First-principles data

At the r2SCAN on rescaled PBEsol geometries level, a suspended (111)-oriented film, 3 nm in thickness, of Co (space group #225) (15-atomic-layer-thick film) shows a maximum atomic magnetic moment of 1.91 μB, an algebraically smallest magnetic moment on any atom (largest moment defined as positive) of 1.87 μB and a net magnetic moment per 15-atom cell (sum of atomic moments) of 28.26 μB. According to ωB97M-V/C-PCM//B3LYP-D4, the aqueous cleavage of the Y-O bond of Y(OH)2(H2O)-OSi(OH)3 (a cluster model of a silicate of Y) by H3PO4 (3 further explicit waters, etchant at 1 mol/L, a path on which the metal first binds the new group) (remark: this method missed its lab check; includes the metal's uptake of water; the metal may hold too few waters; forms with a further bridge, which can be much lower, were left out) has a ΔG of the product complex vs. separated reactants (25 °C) of -137.1 kJ mol⁻¹.